PBEsol on HSE06 geometries predicts that copper substituting for germanium in rutile GeO₂ (charge -1, spin 1, about D2h symmetry) has a total spin population on the Cu atoms of 0.98 electrons, a total spin population on the Ge atoms of 0.03 electrons and a total spin population on the O atoms of 1.00 electrons. hybrid DFT (HSE06) predicts that copper substituting for zinc next to a zinc monovacancy in B4 ZnO (charge state -1, S = 1, approximately Cs symmetry) has a total spin population on the Cu atoms of 0.98 electrons, a total spin population on the O atoms of 0.99 electrons and a total spin population on the Zn atoms of 0.03 electrons. hybrid DFT (HSE06) gives copper substituting for hafnium in baddeleyite-type HfO₂ (charge state 0, total spin 1/2, approximate point group C1) (remark: a lower, rearranged state exists) a total spin population on the Cu atoms of 0.00 electrons, a total spin population on the Hf atoms of -0.03 electrons and a total spin population on the O atoms of 1.03 electrons. PBEsol on HSE06 geometries predicts that copper substituting for zirconium in monoclinic ZrO₂ (Q = +1, S = 1, ~C1) (remark: a lower, rearranged state exists) has a total spin population on the Cu atoms of 0.05 electrons, a total spin population on the O atoms of 2.01 electrons and a total spin population on the Zr atoms of -0.06 electrons. hybrid DFT (HSE06) gives Cu on Si's site in diamond cubic Si [Fd-3m] (charge 0, spin 1/2, about Cs symmetry) (remark: not the lowest state that a search found; not HSE06's ground state; may be spin-contaminated; sensitive to the k-mesh) a total spin population on the Cu atoms of 0.17 electrons and a total spin population on the Si atoms of 0.83 electrons. DD-PBE0 on HSE06 geometries gives copper substituting for hafnium in monoclinic ordered Hf₀.₅Zr₀.₅O₂ [Pc] (polar orthorhombic phase, Hf and Zr in alternate (001) planes, charge -1, spin 1, about C1 symmetry) a total spin population on the Cu atoms of 1.00 electrons, a total spin population on the Hf atoms of 0.00 electrons, a total spin population on the O atoms of 1.00 electrons and a total spin population on the Zr atoms of 0.00 electrons. hybrid DFT (HSE06) gives copper substituting for silicon in quartz (SiO₂) [P3₂21] (Q = +1, S = 2, ~C2) (remark: a lower, rearranged state exists) a total spin population on the Cu atoms of 0.94 electrons, a total spin population on the O atoms of 3.07 electrons and a total spin population on the Si atoms of -0.02 electrons. r2SCAN on HSE06 geometries predicts that copper substituting for silicon in orthorhombic Si₂N₂O [Cmc2₁] (charge state 0, total spin 3/2, approximate point group C1) has a total spin population on the Cu atoms of 0.94 electrons, a total spin population on the N atoms of 1.73 electrons, a total spin population on the O atoms of 0.29 electrons and a total spin population on the Si atoms of 0.05 electrons.